Computed values

Ta3Nb4N7 in P3m1 by r2SCAN+SOC -> formation energy -1.33 eV atom⁻¹
In2AlNAs2 in I-4m2 by r²SCAN -> formation energy -0.23 eV atom⁻¹